With GGA-PBEsol, we obtain for O at the Mo(110)/N-terminated wurtzite AlN(000-1) coincidence interface (one solute atom per 0.84 nm², matched at 6:5 surface cells, rotated by 19.5°, AlN strained by 1.4% and -0.6%) (remark: not checked against measurements; an idealized interface, with no sites tried inside the AlN; a lower, rearranged form isn't counted) an E_seg,min (from a bulk Mo interstitial site, negative if bound) of -2.33 eV.